Calculated properties

At the r²SCAN+rVV10 level, a top Hf atom (originally bonded to 6 F) carrying 2 I (the surface has 2 F fewer) on (100) facet of HfF4 (1.52 nm^2 surface supercell) (remark: a state may be metastable) shows a q_Bader(Hf) of 2.67 e, a total net charge on the ligands (Bader) of -1.00 e, a Δz of the Hf atom (positive outward) of 0.00 Å, a bond length from the Hf atom to its nearest bonded surface atom of 2.07 Å and a number of bonds still linking the Hf atom to the surface of 5.

According to ωB97X-D3(BJ), the vapor-phase ligand metathesis of Al(CH3)3 with BH3 giving AlH(CH3)2 and BH2CH3 has a change in entropy from reactants to products at 298 K and 1 bar of 23.4 J/(mol K) and a change in zero-point energy on reaction of 2.1 kJ mol⁻¹.

At the scalar-relativistic r²SCAN level, a free pair of neutral magnesium and gold atoms (Φ = V/V_C, with V_C the bare-nucleus Coulomb repulsion, lowest electronic state found) (remark: not checked against measurements) shows an interatomic screening function at 0.25 Å separation of 0.164, an interatomic screening function at 0.3 Å separation of 0.126, an interatomic screening function at 0.35 Å separation of 0.0991, an interatomic screening function at 0.4 Å separation of 0.0792, an interatomic screening function at 0.45 Å separation of 0.0638 and an interatomic screening function at 0.5 Å separation of 0.0515.

According to r2SCAN, Li on Ga's site in β-Ga2O3 in C2/m (on the Ga site with 6 O neighbours at a mean 2.00 Å, net spin 1 μB at charge -1 and 0 μB at charge -2, in a metastable form at charge -1) (remark: such values missed their lab check) has a relaxation energy in charge state -1, from the equilibrium geometry of charge state -2 of 0.49 eV, a Huang–Rhys factor on the q = -1 potential energy surface, starting from the q = -2 structure of 9.6, a ħΩ (charge -1, -1/-2 configuration coordinate) of 32 meV, a relaxation energy in charge state -2, from the equilibrium geometry of charge state -1 of 0.59 eV, a Huang–Rhys factor on the q = -2 potential energy surface, starting from the q = -1 structure of 12 and a ħΩ (charge -2, -1/-2 configuration coordinate) of 38 meV.

According to harmonic transition-state theory on rev-vdW-DF2, the reaction CH3OH* → CH2OH* + H* on Co(0001) (remark: this method missed its lab check on barriers) has a log10 of the rate constant of the forward reaction in s⁻¹ at 200 °C of 4.4, a log10 of the rate constant of the forward reaction in s⁻¹ at 300 °C of 5.7, a log10 of the rate constant of the forward reaction in s⁻¹ at 400 °C of 6.7, a log₁₀(k_−1/s⁻¹), reverse step, per site with θ = 1 for each reacting adsorbate, T = 300 °C of 5.9 and a base-10 logarithm of the reactive sticking coefficient at 300 °C of -5.6.

At the rev-vdW-DF2 level, the reaction Co(acac)3(g) + 2 SiCl4(g) + 5/2 H2(g) → CoSi2(s) + 2 CH2CO(g) + 7/2 C2H4(g) + 4 CO(g) + 8 HCl(g) (acac: acetylacetonate) (remark: this method missed its lab check, putting depositions too far uphill) shows a ΔE_rxn (electronic) of 15.52 eV, a reaction free energy at 200 °C with each gas at 1 bar of 5.20 eV, a reaction free energy at 300 °C with each gas at 1 bar of 3.27 eV and a reaction free energy at 400 °C with each gas at 1 bar of 1.37 eV.

According to LAK + defect scattering theory, Si on the Al site (SiAl) in NiAl in Pm-3m, No. 221 (remark: not checked against measurements) has a dilute-limit defect resistivity per at.% of 0.800 μΩ cm per at.%.

According to ωB97M-V//ωB97X-D3(BJ), the gas-phase dissociation Ti(SiH3)(OMe)3⁺ (rearranged) → Ti(OMe)3 + SiH3⁺ (remark: not checked against measurements) has a dissociation energy at 0 K of 3.80 eV.